DFT results

With PBE, we obtain for ordered Mg0.2Zn0.8S0.6Se0.4 [R3m] (+1.2% [1-100] uniaxial strain) an electron effective mass of 0.15 electron masses.
Calculations on Sc2YAlO6 [P-6m2] with SevenNet-0 (machine-learned potential) yield a volume of 12.6 Å³ per atom.
With PBE, we obtain for Ba2PVO6 [P4/mmm] a magnetic moment of 0.17 μB per atom.
With r²SCAN, we obtain for ordered Mg0.25Cd0.75S0.5Se0.5 [P3m1] (remark: without LO-TO splitting) a highest zone-center phonon of 354 cm⁻¹.